Computed values

Within r2SCAN+rVV10, AlCOY (No. 166) is found to have a ρ of 4.50 g/cc and a cohesion energy of 6.54 eV atom⁻¹.
Li₂Mg₂O₃ (No. 164) was studied in DFT-HSE06, where its atomic volume equals 8.7 Å3/atom.
Li₄NpO₅ (No. 87) was studied in DFT-r2SCAN, where its largest site-resolved magnetic moment equals 0.97 Bohr magnetons, its spontaneous magnetization equals 0.00 T and its magnetic energy difference ΔE = E_other − E_FM (lowest-energy other order) equals -4 meV per magnetic atom.
Within DFT-r2SCAN, Nb2W3C3N2 (Amm2) is found to have a ρ of 12.56 g/cc, an E_hull (compound itself excluded from the hull) of 33 meV/atom, a cohesion energy of 7.53 eV atom⁻¹ and a DOS(E_F) of 0.13 per eV per atom.
Cr₃H₈Ta (No. 221) (spin-restricted) was studied in DFT-r2SCAN, where its ρ equals 7.87 g/cc, its cohesion energy equals 3.03 eV atom⁻¹ and its DOS(E_F) equals 0.349 per eV per atom.
Mo₃Na₂O₁₂Ti (No. 146) was studied in a switching path (energies and Berry phases in r2SCAN), where its ideal switching field equals 10.4 MV/cm.
Within DFT-r2SCAN, Ag₂AlZr₂ (No. 139) is found to have a solar absorptance of a flat surface of 40 %, a plasmonic quality factor −ε_1/ε_2 at 300 nm of 0.20, a reflectance R at λ = 300 nm of 43 %, a daylight transmittance at a film thickness of 10 nm of 25 %, a variation of reflectance R with polarisation at 300 nm of 8 points and a ratio of the second-largest to the largest principal plasma energy of 1.
Within DFT-PBE, BC₄La₄N (No. 6) is found to have an atomic volume of 16.7 Å3/atom.